abstraction reaction MoBr4 + H → MoBr3 + HBr in the gas phase by transition-state theory with Eckart tunneling on PW6B95-D3(BJ)//ωB97X-D3(BJ) (remark: not checked against measurements) → log10 of the bimolecular rate constant in cm³/(molecule·s) at 100 °C (high-pressure limit) -11.1, log10 of the bimolecular rate constant in cm³/(molecule·s) at 200 °C (high-pressure limit) -10.9, log10 of the bimolecular rate constant in cm³/(molecule·s) at 300 °C (high-pressure limit) -10.6, log10 of the bimolecular rate constant in cm³/(molecule·s) at 400 °C (high-pressure limit) -10.5
the gas-phase abstraction MoOF4 + CH3 → MoOF3 + CH3F by transition-state theory with Eckart tunneling on PBE0-D3(BJ)//ωB97X-D3(BJ) (remark: not checked against measurements) → log10 of the bimolecular rate constant in cm³/(molecule·s) at 100 °C (high-pressure limit) -16.0, log10 of the bimolecular rate constant in cm³/(molecule·s) at 200 °C (high-pressure limit) -15.2, log10 of the bimolecular rate constant in cm³/(molecule·s) at 300 °C (high-pressure limit) -14.6, log10 of the bimolecular rate constant in cm³/(molecule·s) at 400 °C (high-pressure limit) -14.2
addition reaction RuO4 + H2 → RuH(O)3(OH) in the gas phase by transition-state theory with Eckart tunneling on CCSD(T)//ωB97X-D3(BJ) (remark: not checked against measurements; may be far slower at low pressure; its basis overbinds saddles with such heavy atoms, so the barrier is probably too low) → log10 of the bimolecular rate constant in cm³/(molecule·s) at 100 °C (high-pressure limit) -40.8, log10 of the bimolecular rate constant in cm³/(molecule·s) at 200 °C (high-pressure limit) -35.7, log10 of the bimolecular rate constant in cm³/(molecule·s) at 300 °C (high-pressure limit) -31.7, log10 of the bimolecular rate constant in cm³/(molecule·s) at 400 °C (high-pressure limit) -28.7
the gas-phase ligand exchange TiF4 + SiCl4 → TiClF3 + SiCl3F by transition-state theory with Eckart tunneling on r2SCAN-D4//ωB97X-D3(BJ) (remark: not checked against measurements) → log10 of the bimolecular rate constant in cm³/(molecule·s) at 100 °C (high-pressure limit) -24.5, log10 of the bimolecular rate constant in cm³/(molecule·s) at 200 °C (high-pressure limit) -22.3, log10 of the bimolecular rate constant in cm³/(molecule·s) at 300 °C (high-pressure limit) -20.9, log10 of the bimolecular rate constant in cm³/(molecule·s) at 400 °C (high-pressure limit) -19.8
bimolecular gas-phase exchange AlF3 + SiH2Cl2 → AlClF2 + SiH2ClF by transition-state theory with Eckart tunneling on CCSD(T)//ωB97X-D3(BJ) (remark: not checked against measurements; overstated, as the saddle lies below the reactants) → log10 of the bimolecular rate constant in cm³/(molecule·s) at 100 °C (high-pressure limit) -13.4, log10 of the bimolecular rate constant in cm³/(molecule·s) at 200 °C (high-pressure limit) -13.6, log10 of the bimolecular rate constant in cm³/(molecule·s) at 300 °C (high-pressure limit) -13.7, log10 of the bimolecular rate constant in cm³/(molecule·s) at 400 °C (high-pressure limit) -13.7
gas-phase reaction SiCl(CH3)3 + Si(NH2)(OSiH3)3 → Si(CH3)3(NH2) + SiCl(OSiH3)3, second reactant: a molecular model of an amino group on oxide; surface modeled: silicon oxynitride by transition-state theory with Eckart tunneling on ωB97M-V//ωB97X-D3(BJ) (remark: not checked against measurements) → log10 of the bimolecular rate constant in cm³/(molecule·s) at 100 °C (high-pressure limit) -28.7, log10 of the bimolecular rate constant in cm³/(molecule·s) at 200 °C (high-pressure limit) -26.4, log10 of the bimolecular rate constant in cm³/(molecule·s) at 300 °C (high-pressure limit) -24.8, log10 of the bimolecular rate constant in cm³/(molecule·s) at 400 °C (high-pressure limit) -23.7
gas-phase metathesis of TaCl5 with SiH3N(CH3)2 to form Ta(N(CH3)2)Cl4 and SiH3Cl by transition-state theory with Eckart tunneling on r2SCAN-D4//ωB97X-D3(BJ) (remark: not checked against measurements) → log10 of the bimolecular rate constant in cm³/(molecule·s) at 100 °C (high-pressure limit) -19.4, log10 of the bimolecular rate constant in cm³/(molecule·s) at 200 °C (high-pressure limit) -18.7, log10 of the bimolecular rate constant in cm³/(molecule·s) at 300 °C (high-pressure limit) -18.2, log10 of the bimolecular rate constant in cm³/(molecule·s) at 400 °C (high-pressure limit) -17.8
gas-phase reaction between MoOCl3 and SiH2 yielding the insertion product MoO(SiH2Cl)Cl2 by transition-state theory with Eckart tunneling on ωB97M-V//ωB97X-D3(BJ) (remark: this method missed its lab check on rates; in ωB97M-V at 300 °C it's limited by collisions, so only an upper bound; overstated, as the saddle lies below the reactants; may be far slower at low pressure) → log10 of the bimolecular rate constant in cm³/(molecule·s) at 100 °C (high-pressure limit) -9.4, log10 of the bimolecular rate constant in cm³/(molecule·s) at 200 °C (high-pressure limit) -9.3, log10 of the bimolecular rate constant in cm³/(molecule·s) at 300 °C (high-pressure limit) -9.3, log10 of the bimolecular rate constant in cm³/(molecule·s) at 400 °C (high-pressure limit) -9.2
homogeneous gas-phase protolytic reaction between TaCl5 and HI producing TaCl4I and HCl by transition-state theory with Eckart tunneling on PBE0-D3(BJ)//ωB97X-D3(BJ) (remark: the same calculation in ωB97M-V missed its lab check on rates) → log10 of the bimolecular rate constant in cm³/(molecule·s) at 100 °C (high-pressure limit) -15.6, log10 of the bimolecular rate constant in cm³/(molecule·s) at 200 °C (high-pressure limit) -15.1, log10 of the bimolecular rate constant in cm³/(molecule·s) at 300 °C (high-pressure limit) -14.7, log10 of the bimolecular rate constant in cm³/(molecule·s) at 400 °C (high-pressure limit) -14.4
gas-phase oxidative addition Ir(C2H4)(acac) + NH3 → IrH(C2H4)(acac)(NH2), acac: acetylacetonate by transition-state theory with Eckart tunneling on PBE0-D3(BJ)//ωB97X-D3(BJ) (remark: the same calculation in ωB97M-V missed its lab check on rates; overstated, as the saddle lies below the reactants; may be far slower at low pressure; the pair may be trapped as a complex) → log10 of the bimolecular rate constant in cm³/(molecule·s) at 100 °C (high-pressure limit) -9.3, log10 of the bimolecular rate constant in cm³/(molecule·s) at 200 °C (high-pressure limit) -9.2, log10 of the bimolecular rate constant in cm³/(molecule·s) at 300 °C (high-pressure limit) -9.2, log10 of the bimolecular rate constant in cm³/(molecule·s) at 400 °C (high-pressure limit) -9.4
gas-phase abstraction Ru(PhEt)(chd) + OH → Ru(cyclo[C(CH2CH2)CHCHCHCHCH])(chd) + H2O, PhEt: ethylbenzene, chd: 1,3-cyclohexadiene by transition-state theory with Eckart tunneling on ωB97M-V//ωB97X-D3(BJ) (remark: not checked against measurements; overstated, as the saddle lies below the reactants) → log10 of the bimolecular rate constant in cm³/(molecule·s) at 100 °C (high-pressure limit) -13.2, log10 of the bimolecular rate constant in cm³/(molecule·s) at 200 °C (high-pressure limit) -13.3, log10 of the bimolecular rate constant in cm³/(molecule·s) at 300 °C (high-pressure limit) -13.3, log10 of the bimolecular rate constant in cm³/(molecule·s) at 400 °C (high-pressure limit) -13.2
reaction Pt(CH2CHCH2)2(g) + SiH4(g) → Pt(CH2CHCH2)(SiH3)(g) + CH3CHCH2(g) by transition-state theory with Eckart tunneling on CCSD(T)//ωB97X-D3(BJ) (remark: not checked against measurements; part of the path wasn't followed, so the barrier may be higher; the pair may be trapped as a complex; its basis overbinds saddles with such heavy atoms, so the barrier is probably too low) → log10 of the bimolecular rate constant in cm³/(molecule·s) at 100 °C (high-pressure limit) -18.1, log10 of the bimolecular rate constant in cm³/(molecule·s) at 200 °C (high-pressure limit) -16.8, log10 of the bimolecular rate constant in cm³/(molecule·s) at 300 °C (high-pressure limit) -15.9, log10 of the bimolecular rate constant in cm³/(molecule·s) at 400 °C (high-pressure limit) -15.3
gas-phase reaction Ru(tmm)(CO)2 + SiH3NHSiH3 → RuH(N(SiH3)2)(tmm)(CO)2, second reactant: a molecular model of an imide bridge; surface modeled: silicon nitride; tmm: trimethylenemethane by transition-state theory with Eckart tunneling on PW6B95-D3(BJ)//ωB97X-D3(BJ) (remark: not checked against measurements; in ωB97M-V at 300 °C it's limited by the product's own Gibbs energy, so only an upper bound; the pair has a much lower bound form, so the molecule may stay on the site instead; a species has a lower, rearranged form; needs a change of spin, so may be far slower; a species is a high-lying triplet, not what would really form) → log10 of the high-pressure-limit rate constant (cm³ molecule⁻¹ s⁻¹) for the singlet pathway at 100 °C -38.0, log10 of the high-pressure-limit rate constant (cm³ molecule⁻¹ s⁻¹) for the singlet pathway at 200 °C -32.9, log10 of the high-pressure-limit rate constant (cm³ molecule⁻¹ s⁻¹) for the singlet pathway at 300 °C -29.5, log10 of the high-pressure-limit rate constant (cm³ molecule⁻¹ s⁻¹) for the singlet pathway at 400 °C -27.0
homogeneous gas-phase protolytic reaction between InCl3 and HI producing InCl2I and HCl by transition-state theory with Eckart tunneling on PBE0-D3(BJ)//ωB97X-D3(BJ) (remark: the same calculation in ωB97M-V missed its lab check on rates; overstated, as the saddle lies below the reactants) → log10 of the bimolecular rate constant in cm³/(molecule·s) at 100 °C (high-pressure limit) -9.9, log10 of the bimolecular rate constant in cm³/(molecule·s) at 200 °C (high-pressure limit) -10.3, log10 of the bimolecular rate constant in cm³/(molecule·s) at 300 °C (high-pressure limit) -10.7, log10 of the bimolecular rate constant in cm³/(molecule·s) at 400 °C (high-pressure limit) -11.0
gas-phase reaction HCl + SiH(OSiH3)3 → H2 + SiCl(OSiH3)3, second reactant: a molecular model of a hydride; surface modeled: silica by transition-state theory with Eckart tunneling on PBE0-D3(BJ)//ωB97X-D3(BJ) (remark: not checked against measurements) → log10 of the bimolecular rate constant in cm³/(molecule·s) at 100 °C (high-pressure limit) -30.7, log10 of the bimolecular rate constant in cm³/(molecule·s) at 200 °C (high-pressure limit) -27.0, log10 of the bimolecular rate constant in cm³/(molecule·s) at 300 °C (high-pressure limit) -24.6, log10 of the bimolecular rate constant in cm³/(molecule·s) at 400 °C (high-pressure limit) -22.8
abstraction reaction WF6 + SiCl3 → WF5 + SiCl3F in the gas phase by transition-state theory with Eckart tunneling on r2SCAN-D4//ωB97X-D3(BJ) (remark: not checked against measurements; strong spin-orbit coupling is left out) → log10 of the bimolecular rate constant in cm³/(molecule·s) at 100 °C (high-pressure limit) -13.9, log10 of the bimolecular rate constant in cm³/(molecule·s) at 200 °C (high-pressure limit) -14.0, log10 of the bimolecular rate constant in cm³/(molecule·s) at 300 °C (high-pressure limit) -14.0, log10 of the bimolecular rate constant in cm³/(molecule·s) at 400 °C (high-pressure limit) -14.0
addition reaction MoO2Cl2 + N2H4 → MoO(NH2NH)(OH)Cl2 in the gas phase by transition-state theory with Eckart tunneling on PW6B95-D3(BJ)//ωB97X-D3(BJ) (remark: not checked against measurements; may be far slower at low pressure) → log10 of the bimolecular rate constant in cm³/(molecule·s) at 100 °C (high-pressure limit) -23.0, log10 of the bimolecular rate constant in cm³/(molecule·s) at 200 °C (high-pressure limit) -21.5, log10 of the bimolecular rate constant in cm³/(molecule·s) at 300 °C (high-pressure limit) -20.3, log10 of the bimolecular rate constant in cm³/(molecule·s) at 400 °C (high-pressure limit) -19.5
gas-phase reaction WF6 + Si(NH2)4 → W(NHSi(NH2)3)F5 + HF, second reactant: a molecular model of an amino group; surface modeled: silicon nitride by transition-state theory with Eckart tunneling on PW6B95-D3(BJ)//ωB97X-D3(BJ) (remark: not checked against measurements; another of the model's groups binds in the highest saddle, which may lie too low) → log10 of the bimolecular rate constant in cm³/(molecule·s) at 100 °C (high-pressure limit) -23.3, log10 of the bimolecular rate constant in cm³/(molecule·s) at 200 °C (high-pressure limit) -21.7, log10 of the bimolecular rate constant in cm³/(molecule·s) at 300 °C (high-pressure limit) -20.6, log10 of the bimolecular rate constant in cm³/(molecule·s) at 400 °C (high-pressure limit) -19.8
gas-phase ligand exchange RuCp2 + AlH3 → RuHCp + AlH2Cp by transition-state theory with Eckart tunneling on PBE0-D3(BJ)//ωB97X-D3(BJ) (remark: not checked against measurements; in ωB97M-V at 300 °C it's limited by the products' separation, so only an upper bound; one step's saddle wasn't found in DFT) → log10 of the bimolecular rate constant in cm³/(molecule·s) at 100 °C (high-pressure limit) -43.9, log10 of the bimolecular rate constant in cm³/(molecule·s) at 200 °C (high-pressure limit) -35.8, log10 of the bimolecular rate constant in cm³/(molecule·s) at 300 °C (high-pressure limit) -30.5, log10 of the bimolecular rate constant in cm³/(molecule·s) at 400 °C (high-pressure limit) -26.7
the gas-phase reaction MoF6 + Si(NH2)4 → Mo(NH2)F5 + SiF(NH2)3, second reactant: a molecular model of an amino group; surface modeled: silicon nitride by transition-state theory with Eckart tunneling on PW6B95-D3(BJ)//ωB97X-D3(BJ) (remark: not checked against measurements) → log10 of the bimolecular rate constant in cm³/(molecule·s) at 100 °C (high-pressure limit) -17.3, log10 of the bimolecular rate constant in cm³/(molecule·s) at 200 °C (high-pressure limit) -16.9, log10 of the bimolecular rate constant in cm³/(molecule·s) at 300 °C (high-pressure limit) -16.6, log10 of the bimolecular rate constant in cm³/(molecule·s) at 400 °C (high-pressure limit) -16.5
the gas-phase reaction Hf(CH3)2Cp2 + SiH(NH2)3 → HfH(CH3)Cp2 + Si(CH3)(NH2)3, second reactant: a molecular model of a hydride on nitride; surface modeled: silicon nitride by transition-state theory with Eckart tunneling on PW6B95-D3(BJ)//ωB97X-D3(BJ) (remark: not checked against measurements) → log10 of the bimolecular rate constant in cm³/(molecule·s) at 100 °C (high-pressure limit) -26.4, log10 of the bimolecular rate constant in cm³/(molecule·s) at 200 °C (high-pressure limit) -24.5, log10 of the bimolecular rate constant in cm³/(molecule·s) at 300 °C (high-pressure limit) -23.2, log10 of the bimolecular rate constant in cm³/(molecule·s) at 400 °C (high-pressure limit) -22.4
the gas-phase protolysis SiCl(CH3)3 + CH3OH → SiCl(CH3)2(OCH3) + CH4 by transition-state theory with Eckart tunneling on r2SCAN-D4//ωB97X-D3(BJ) (remark: the same calculation in ωB97M-V missed its lab check on rates) → log10 of the bimolecular rate constant in cm³/(molecule·s) at 100 °C (high-pressure limit) -34.8, log10 of the bimolecular rate constant in cm³/(molecule·s) at 200 °C (high-pressure limit) -30.6, log10 of the bimolecular rate constant in cm³/(molecule·s) at 300 °C (high-pressure limit) -27.7, log10 of the bimolecular rate constant in cm³/(molecule·s) at 400 °C (high-pressure limit) -25.7
gas-phase reaction MoO2Br2 + SiF(OH)(OSiH3)2 → MoO2(OSiF(OSiH3)2)Br + HBr, second reactant: a molecular model of a silanol beside a fluoride; surface modeled: silica by transition-state theory with Eckart tunneling on r2SCAN-D4//ωB97X-D3(BJ) (remark: not checked against measurements) → log10 of the bimolecular rate constant in cm³/(molecule·s) at 100 °C (high-pressure limit) -22.1, log10 of the bimolecular rate constant in cm³/(molecule·s) at 200 °C (high-pressure limit) -21.1, log10 of the bimolecular rate constant in cm³/(molecule·s) at 300 °C (high-pressure limit) -20.4, log10 of the bimolecular rate constant in cm³/(molecule·s) at 400 °C (high-pressure limit) -19.9
abstraction reaction MoO2I2 + SiCl3 → MoO2I + SiCl3I in the gas phase by transition-state theory with Eckart tunneling on r2SCAN-D4//ωB97X-D3(BJ) (remark: not checked against measurements; part of the path wasn't followed, so the barrier may be higher; overstated, as the saddle lies below the reactants) → log10 of the bimolecular rate constant in cm³/(molecule·s) at 100 °C (high-pressure limit) -13.7, log10 of the bimolecular rate constant in cm³/(molecule·s) at 200 °C (high-pressure limit) -14.0, log10 of the bimolecular rate constant in cm³/(molecule·s) at 300 °C (high-pressure limit) -14.2, log10 of the bimolecular rate constant in cm³/(molecule·s) at 400 °C (high-pressure limit) -14.4
gas-phase oxidative addition Pt(acac)2 + H2O → PtH(acac)2(OH), acac: acetylacetonate by transition-state theory with Eckart tunneling on r2SCAN-D4//ωB97X-D3(BJ) (remark: the same calculation in ωB97M-V missed its lab check on rates; may be far slower at low pressure) → log10 of the bimolecular rate constant in cm³/(molecule·s) at 100 °C (high-pressure limit) -36.6, log10 of the bimolecular rate constant in cm³/(molecule·s) at 200 °C (high-pressure limit) -31.7, log10 of the bimolecular rate constant in cm³/(molecule·s) at 300 °C (high-pressure limit) -28.4, log10 of the bimolecular rate constant in cm³/(molecule·s) at 400 °C (high-pressure limit) -26.0
gas-phase oxidative addition CoCp(CO) + CH3OH → CoH(CH3O)Cp(CO) by transition-state theory with Eckart tunneling on CCSD(T)//ωB97X-D3(BJ) (remark: the same calculation in ωB97M-V missed its lab check on rates; needs a change of spin, so may be far slower; may be far slower at low pressure; its basis overbinds saddles with such heavy atoms, so the barrier is probably too low) → log10 of the high-pressure-limit rate constant (cm³ molecule⁻¹ s⁻¹) for the singlet pathway at 100 °C -20.5, log10 of the high-pressure-limit rate constant (cm³ molecule⁻¹ s⁻¹) for the singlet pathway at 200 °C -19.4, log10 of the high-pressure-limit rate constant (cm³ molecule⁻¹ s⁻¹) for the singlet pathway at 300 °C -18.7, log10 of the high-pressure-limit rate constant (cm³ molecule⁻¹ s⁻¹) for the singlet pathway at 400 °C -18.2
the gas-phase protolysis Co(acac)2 + HCl → Co(acac)Cl + Hacac, Hacac: acetylacetone (enol), acac: acetylacetonate by transition-state theory with Eckart tunneling on ωB97M-V//ωB97X-D3(BJ) (remark: this method missed its lab check on rates) → log10 of the bimolecular rate constant in cm³/(molecule·s) at 100 °C (high-pressure limit) -13.9, log10 of the bimolecular rate constant in cm³/(molecule·s) at 200 °C (high-pressure limit) -13.7, log10 of the bimolecular rate constant in cm³/(molecule·s) at 300 °C (high-pressure limit) -13.5, log10 of the bimolecular rate constant in cm³/(molecule·s) at 400 °C (high-pressure limit) -13.3
gas-phase reaction SiCl3(CH2CH2CH3) + cyclo[OSiH2OSiH2OSiH2OSiH2] → SiCl2(CH2CH2CH3)(OSiH2OSiH2OSiH2OSiH2Cl), second reactant: a molecular model of a siloxane ring of four Si; surface modeled: silica by transition-state theory with Eckart tunneling on PBE0-D3(BJ)//ωB97X-D3(BJ) (remark: not checked against measurements; part of the path wasn't followed, so the barrier may be higher) → log10 of the bimolecular rate constant in cm³/(molecule·s) at 100 °C (high-pressure limit) -31.9, log10 of the bimolecular rate constant in cm³/(molecule·s) at 200 °C (high-pressure limit) -28.7, log10 of the bimolecular rate constant in cm³/(molecule·s) at 300 °C (high-pressure limit) -26.5, log10 of the bimolecular rate constant in cm³/(molecule·s) at 400 °C (high-pressure limit) -25.0
gas-phase reaction HN(CH3)2 + SiH(OSiH3)3 → H2 + Si(OSiH3)3(N(CH3)2), second reactant: a molecular model of a hydride; surface modeled: silica by transition-state theory with Eckart tunneling on PW6B95-D3(BJ)//ωB97X-D3(BJ) (remark: not checked against measurements) → log10 of the bimolecular rate constant in cm³/(molecule·s) at 100 °C (high-pressure limit) -31.0, log10 of the bimolecular rate constant in cm³/(molecule·s) at 200 °C (high-pressure limit) -27.7, log10 of the bimolecular rate constant in cm³/(molecule·s) at 300 °C (high-pressure limit) -25.5, log10 of the bimolecular rate constant in cm³/(molecule·s) at 400 °C (high-pressure limit) -24.0
gas-phase reaction Ru(tmm)(CO)2 + HOSiH2OSiH2OH → RuH(OSiH2OSiH2OH)(tmm)(CO)2, second reactant: a molecular model of a pair of neighbouring silanols; surface modeled: silica; tmm: trimethylenemethane by transition-state theory with Eckart tunneling on PW6B95-D3(BJ)//ωB97X-D3(BJ) (remark: not checked against measurements; in ωB97M-V at 300 °C it's limited by the product's own Gibbs energy, so only an upper bound; the pair has a much lower bound form, so the molecule may stay on the site instead; the new group bends back onto the metal, which a surface may not allow; a proton relay through the neighboring OH wasn't searched, and can be far lower; a species has a lower, rearranged form; needs a change of spin, so may be far slower; a species is a high-lying triplet, not what would really form) → log10 of the high-pressure-limit rate constant (cm³ molecule⁻¹ s⁻¹) for the singlet pathway at 100 °C -33.2, log10 of the high-pressure-limit rate constant (cm³ molecule⁻¹ s⁻¹) for the singlet pathway at 200 °C -29.4, log10 of the high-pressure-limit rate constant (cm³ molecule⁻¹ s⁻¹) for the singlet pathway at 300 °C -26.8, log10 of the high-pressure-limit rate constant (cm³ molecule⁻¹ s⁻¹) for the singlet pathway at 400 °C -25.0
the gas-phase addition MoO2Br2 + HCl → MoO(OH)Br2Cl by transition-state theory with Eckart tunneling on ωB97M-V//ωB97X-D3(BJ) (remark: not checked against measurements; part of the path wasn't followed, so the barrier may be higher; may be far slower at low pressure) → log10 of the bimolecular rate constant in cm³/(molecule·s) at 100 °C (high-pressure limit) -22.8, log10 of the bimolecular rate constant in cm³/(molecule·s) at 200 °C (high-pressure limit) -20.9, log10 of the bimolecular rate constant in cm³/(molecule·s) at 300 °C (high-pressure limit) -19.6, log10 of the bimolecular rate constant in cm³/(molecule·s) at 400 °C (high-pressure limit) -18.6
reaction SiH2Cl2(g) + Si2Cl6(g) → SiH2ClSiCl3(g) + SiCl4(g) by transition-state theory with Eckart tunneling on CCSD(T)//ωB97X-D3(BJ) (remark: not checked against measurements) → log10 of the bimolecular rate constant in cm³/(molecule·s) at 100 °C (high-pressure limit) -55.0, log10 of the bimolecular rate constant in cm³/(molecule·s) at 200 °C (high-pressure limit) -46.6, log10 of the bimolecular rate constant in cm³/(molecule·s) at 300 °C (high-pressure limit) -41.1, log10 of the bimolecular rate constant in cm³/(molecule·s) at 400 °C (high-pressure limit) -37.1